DFT results

| Compound | Theory | Remark | Rate per path of hopping in the easiest direction (25 °C) [s⁻¹] | Rate per path of hopping in the easiest direction (100 °C) [s⁻¹] | Rate per path of hopping in the easiest direction (250 °C) [s⁻¹] | Rate per path of hopping in the easiest direction (400 °C) [s⁻¹] |
|---|---|---|---|---|---|---|
| one Au adatom on the Cu(111) surface biaxially compressed by 3% | transition-state theory on PBEsol with r2SCAN+rVV10's prefactor | not checked against measurements; only a scale, as the barrier is under 3 kT | 2.3e+11 | 3.2e+11 | 4.5e+11 | 5.5e+11 |